[DFT-LDA] tin(II) telluride, ultrathin sheet (remark: without LO-TO splitting): highest phonon wavenumber at q = 0 (without LO–TO splitting) = 157 cm-1